First-principles data

compound, system, method, remark, initial-state In 1s core-level binding energy shift relative to the In average in the defect-free film [eV], initial-state indium 1s core-electron binding energy minus that of the same atom without the defect [eV]
amorphous form of InGaZnO₄, "In atom (bonded to 5 O; 3.69 Å from the defect) at interstitial H (charge -1; as H on metal; nearest metals Ga at 1.6 Å, Zn at 2.0 Å, Ga at 2.8 Å, In at 3.0 Å and Ga at 3.3 Å)", DFT-r2SCAN, "not checked against measurements; a learned potential made the glass; usually not the lowest form at this charge; includes a lasting rearrangement of the glass; without the cell's charged background, about 0.2 eV higher per unit of positive charge; with the core hole its sign may differ", 0.10, -0.06